Calculated properties

isolated system of one neutral helium atom and one neutral nickel atom, ΔE = E_pair − ΣE_atom, lowest electronic state identified / scalar-relativistic PBE0 (remark: not checked against measurements) / interaction energy (0.6 Å apart) 65.91 eV / interaction energy (0.7 Å apart) 38.25 eV / interaction energy (0.8 Å apart) 22.25 eV / interaction energy (0.9 Å apart) 12.86 eV / interaction energy (1 Å apart) 7.423 eV / interaction energy (1.1 Å apart) 4.362 eV
scission of CH3O* into HCHO* and H* on the (011) face of PtSi terminated by Si (axes b < a < c) / RPBE//rev-vdW-DF2 (remark: not checked against measurements) / reaction energy (each species adsorbed separately) 0.17 eV
hydrogen at an interstitial site near the junction of monoclinic-phase HfO2(001) and amorphous SiO2, d = 0.5 Å from interface 1 into a-SiO2, bonding: 1 O (q = +1), 2 Hf (q = -1) / r2SCAN (remark: one site in one model; a metastable level in HSE06; the H stays a proton, with its electrons on the stack's own atoms; its depth differs with its charge; the same calculation in HSE06 missed its lab check) / transition level above valence band of monoclinic HfO2 (0/-1) 1.76 eV
amorphous HfO2 surface bearing 6.7 OH groups per nm², reaction [C5H7O2]* + HfCp(NMe2)3 → NMe2* + [C5H7O2]Hf(C5H5)(NMe2)2* (HfCp(NMe2)3 = (cyclopentadienyl)tris(dimethylamido)hafnium) at a full inhibitor layer of acetylacetone (enol) (bound by Hacac + OH* → C5H7O2* + H2O; 3.3 per nm²), less one molecule per cell,, supercell area of 1.19 nm² / ωB97M-V//r²SCAN+rVV10 (remark: not checked against measurements; one patch of a glass that a learned potential made; other bonds change too) / reaction energy (from the separated reactants to the adsorbed products) -0.10 eV
low-density amorphous InGaZnO4 (5.24 g/cm³), Ga atom (bonded to 4 O; 3.84 Å from the defect) at interstitial H (charge -1; as a hydroxyl; nearest metals Zn at 2.5 Å, In at 2.7 Å, In at 2.7 Å, Zn at 3.1 Å and In at 3.3 Å) / r2SCAN (remark: such values missed their lab check; a learned potential made the glass; it may ionize in a larger cell; metals trap two of the electrons, and in HSE06 such forms are almost never as stable as charge +1; includes a lasting rearrangement of the glass) / quadrupole coupling C_Q of ⁷¹Ga 15.4 MHz / field-gradient asymmetry η 0.58
α-cristobalite SiO2(101) with a single-silanol density of 4.9 nm⁻², band of the symmetric C-H stretch of CH3 bonded to In (2 modes per cell) at the reacting site after the step O-H* + InMe3 → O-InMe2* + CH4, simulation cell of 1.6 nm² / PBEsol (remark: such values missed their lab check in r2SCAN+rVV10; the product may have lower forms) / harmonic wavenumber (intensity-weighted mean) 2973 cm-1
the gas-phase reaction SnMe3(NiPr2) → SnMe3(NHiPr) + propene / transition-state theory on r²SCAN-D4//PBE0-D3(BJ) (remark: not checked against measurements) / log10 of the high-pressure rate constant in s⁻¹ (200 °C) -13.9 / log10 of the high-pressure rate constant in s⁻¹ (300 °C) -9.2 / log10 of the high-pressure rate constant in s⁻¹ (400 °C) -5.8
trisilicon tetranitride, PKA on the N sublattice, β-Si3N4 structure, PKA off the threefold axes with 3 Si neighbors, 182-atom supercell, 0 K, recoil direction ~3° from [11-20] and 60° from the direction to a bonded neighbor, impact parameter 1.4 Å with the N atom 2.5 Å ahead, single trajectory, PKA energy 24.8 eV / HSE06 on r²SCAN geometries (remark: not checked against measurements) / energy stored in the relaxed damage 10.10 eV
SiO2 on (001)-oriented Si0.75Ge0.25 strained to match the silicon lattice, Si atom (bonded to 1 H at 1.55 Å, 1 O at 1.68 Å and 3 Si at 2.36 to 2.58 Å; bonded to the added H; 0.6 Å into the Si0.75Ge0.25 from the interface) at interstitial H (charge -1; 0.2 Å into the amorphous SiO2 from the interface) in a stack / r²SCAN ΔSCF on HSE06 geometries (remark: atoms' shifts narrowly missed their lab check; one small model of the interface; the alloy is an ordered stand-in; the frozen core made Si's shifts 12% too large in test molecules) / core-level Si 2p binding-energy shift (relative to the mean line inside the Si0.75Ge0.25 without the defect) 0.26 eV
wurtzite zinc monoxide (P6_3mc), C_O, charge -1, spin 1/2, about C1 symmetry, nucleus: C with 4 Zn at 1.95 to 1.97 Å, part of the defect and with the most spin / PBEsol on HSE06 geometries / isotropic ¹³C hyperfine coupling a 39.4 MHz / axial ¹³C hyperfine coupling b (A∥ = a + 2b) 44.9 MHz / net spin on the atom (in its Voronoi cell) 0.532 electrons
Si(100)-(2×1), with one H on each dimer atom, Si atom (in C4H13N2Si; bonded to H and 2 N, and to Si of the surface) of the adsorbed product of the step Si-H* + SiH(NMe2)3 → Si-SiH(NMe2)2* + HNMe2, coverage 0.85 per nm² / r²SCAN on r²SCAN+rVV10 geometries (remark: the product may have lower forms) / Bader charge of Si (ground state) 2.33 e / Bader charge of Si (with the core hole, counting its charge) 1.58 e / adsorbate's gain of Bader electrons with the core hole (which overstates the charge transfer) 0.90
TiN(001)/a-Al2O3/TiN(001) MIM structure with 5.2 added oxygen atoms per nm², Al atom (bonded to 4 O at 1.76 to 1.87 Å; bonded to the added O; 3.2 Å into the amorphous Al2O3 from the electrode's outer plane) at interstitial O (2.1 Å into the amorphous Al2O3 from the electrode's outer plane) in a stack / r²SCAN ΔSCF (remark: atoms' shifts narrowly missed their lab check; one small model of the interface; the stack has a lower, rebuilt form; includes a wider rearrangement of the stack; atoms move off their sites; the frozen core made Al's shifts 12% off in test molecules) / core-level Al 2p binding-energy shift (relative to the same atom without the defect) 0.32 eV
CH2C(O)CHC(CH2)O on Pt(111) / r²SCAN+rVV10//rev-vdW-DF2 (remark: the same calculation in rev-vdW-DF2 missed its lab check) / formation energy (against CH4(g), H2O(g) and H2(g)) 5.65 eV
the reaction cyclo[CH2CH2CHCHCH]* → CpH* + H* on Ir(111) / rev-vdW-DF2 (remark: this method missed its lab check) / activation barrier from the adsorbed reactant 0.34 eV
O vacancy with two H inside, in amorphous InZnO (cation ratio In:Zn = 1:1) / r2SCAN (remark: a learned potential made the glass; not checked against measurements; the RPA puts such levels lower in energy) / standard deviation over sites of the transition level (+2/0) 0.28 eV / standard deviation over sites of the transition level (+2/0, after any downhill hop at each charge) 0.30 eV
anatase TiO2 with 1 O replaced by S in a supercell of 8 formula units, stress-free, space group Cm, the ideal anatase cell's axes a ≤ b / LDA (remark: the same calculation in PBEsol on the r2SCAN+rVV10 structure missed its lab check; functionals give different space groups) / optical permittivity along a 7.01 / optical permittivity along b 7.82 / optical permittivity along c 6.85
gaseous PO2I, name: iododioxophosphorus / ωB97M-V//ωB97X-D3(BJ) (remark: not checked against measurements) / vertical ionization energy 10.92 eV / adiabatic ionization energy 10.65 eV / vertical electron affinity 1.01 eV / adiabatic electron affinity 2.37 eV / anion vertical detachment energy 3.44 eV
gaseous CoO(OH)2, name: dihydroxooxocobalt / ωB97M-V//ωB97X-D3(BJ) / Co 3d share of the orbital emptied by vertical ionization 84 % / Co 4s share of the orbital emptied by vertical ionization 9 % / O 2p share of the orbital emptied by vertical ionization 7 % / root-mean-square radius of the orbital emptied by vertical ionization 0.9 Å
Heusler Ni2NbGa (Fm-3m), r2SCAN structure / LAK + Boltzmann transport with a constant relaxation time (remark: the same calculation in r2SCAN missed its lab check on Hall coefficients for a constant mean free path; the lattice has imaginary phonons at 295 K in one or more functionals) / ordinary weak-field Hall coefficient at 295 K (negative if electron-like) 1.66 ×10⁻¹⁰ m³/C
clean NiSi(010) surface (indexed in Pnma with b as the shortest axis), Si atom (in ClH2Si; bonded to 2 H and Cl, and to Si of the surface) of reacted SiH2Cl2 (split into ClH2Si (on Ni and Si) and Cl (on Si)), surface coverage 0.89 nm⁻² / r²SCAN ΔSCF on r²SCAN+rVV10 geometries (remark: its lab check passed, but had no case like this; the thin slab distorts; the surface is metastable, as it has a lower form; other products may be lower) / core-level Si 2p3/2 binding energy (from the Fermi level, calibrated to one measured line) 100.69 eV / core-level Si 2p3/2 binding-energy shift (relative to the substrate's own line) 1.13 eV / initial-state part of the Si 2p3/2 shift (relative to the substrate's own line) 0.08 eV / final-state (screening) part of the Si 2p3/2 shift (relative to the substrate's own line) 1.05 eV
C40 TaSi2(10-11)-Si surface, clean and flat, terminated with the top layer 0.50 Å above the next (Si/Ta) layer, (1×1) surface cell / r²SCAN + Boltzmann transport (remark: this method missed its lab check on pure metals) / diffuseness 1 - p of electron scattering (share of drift momentum lost, 0 if specular) 0.605 / added resistivity times thickness per surface of a thick film (averaged over current directions) 24.13 μΩ cm nm / added resistivity times thickness per surface of a thick film (current along [1-210]) 15.82 μΩ cm nm / added resistivity times thickness per surface of a thick film (current along [10-1-2]) 32.38 μΩ cm nm / diffuseness 1 - p of electron scattering (share of drift momentum lost, 0 if specular) (before relaxation) 0.597 / added resistivity times thickness per surface of a thick film (if it were fully diffuse) 39.87 μΩ cm nm
BCl3/In0.5Ga0.5As(110) adsorption system with a bare substrate, molecular adsorption, coverage 0.69 nm⁻² / RPBE-D3//r²SCAN+rVV10 (remark: the same calculation in r2SCAN+rVV10 missed its lab check; the alloy is an ordered stand-in) / adsorption energy (negative if bound) -1.02 eV
elemental ruthenium (P6_3/mmc), glide on (0001) with slip vector 1/3[1-100], 3% out-of-plane tensile strain, with work against the resulting constant stress counted in the energy / PBEsol on r²SCAN geometries (remark: not checked against measurements) / unstable stacking fault energy (relaxed only along the normal) 831 mJ/m² / fault energy after the whole slip (relaxed only along the normal) 517 mJ/m²
zinc-blende gallium monoarsenide (F-43m), Mg_i, defect charge of +2 / PBEsol / on-site force constant of Mg (in any direction) 6.8 eV/Å²
vanadium trialuminide (I4/mmm), v_V, D0_22 structure / r²SCAN + dilute-defect thermodynamics (remark: this method missed its lab check on diffusion in compounds; uses lower magnetic states in which it wasn't relaxed) / effective (Arrhenius) formation energy at 300 °C (stoichiometric crystal) 1.36 eV / effective (Arrhenius) formation energy at 300 °C (0.2 at.% excess Al) 0.00 eV / effective (Arrhenius) formation energy at 300 °C (0.2 at.% excess V) 2.39 eV
bcc-Mo(110)/O/bcc-Mo(110) with an interfacial O areal density of 3.6 nm⁻², bottom layer named first, in-plane close-packed directions parallel / PBEsol (remark: the same calculation in r2SCAN missed its lab check; an idealized interface) / work of separation (at the weakest cut) 4.81 J/m²
H atom elimination from TaH2F2 upon gas-phase electron capture to leave the TaHF2⁻ anion / ωB97M-V//ωB97X-D3(BJ) (remark: not checked against measurements) / thermochemical threshold energy at 0 K 2.25 eV
zinc-blende GeSi, C_i / r²SCAN with HSE06 band edges (remark: a lower state may be missing) / zero phonon line (electron capture at charge +1) 0.74 eV / relaxation energy (electron capture at charge +1) 0.13 eV / mean phonon energy (electron capture at charge +1) 47 meV / lower bound on the Huang Rhys factor (electron capture at charge +1) 2.8 / classical barrier to nonradiative capture (electron capture at charge +1) 0.69 eV / emission width at 300 K (electron capture at charge +1) 0.22 eV
gas-phase reaction Ga(C5Me5) → Ga + C5Me5 / ωB97M-V//PBE0-D3(BJ) (remark: not checked against measurements) / bond dissociation enthalpy at 298 K 321.9 kJ/mol / Gibbs energy of reaction at 298 K and 1 bar 274 kJ/mol / Gibbs energy of reaction at 500 K and 1 bar 242 kJ/mol / Gibbs energy of reaction at 700 K and 1 bar 209 kJ/mol
capacitor stack at 0 V (film: wurtzite GaN (0001), both electrodes: Ti (0001)), 8 cation planes thick, hcp Ti strained to fit the film, single domain / LDA on r²SCAN+rVV10 geometries (remark: not checked against measurements; an electrode reconstructed; an interface reacted; carriers spilled into the film in r2SCAN+rVV10, so barriers and fields reflect a pinned band edge, not the interface) / out-of-plane electric field in the film (negative if it opposes the polarization) 6.4 MV/cm
single palladium adatom on suspended monolayer HfS2 (1T polytype) without defects / HSE06+rVV10 on r²SCAN+rVV10 geometries (remark: the same calculation in r2SCAN+rVV10 missed its lab check) / binding energy (at its deepest site, against the free atom, positive if bound) 3.26 eV
gas-phase reaction Si(CH3)3(NHSi(CH3)3) + SiH3NHSiH3 → Si(CH3)3(N(SiH3)2) + Si(CH3)3(NH2), second reactant: a molecular model of an imide bridge; surface modeled: silicon nitride / ωB97X-D3(BJ) / reaction entropy at 298 K and 1 bar -1.7 J/(mol K) / zero-point contribution to the reaction enthalpy 1.6 kJ/mol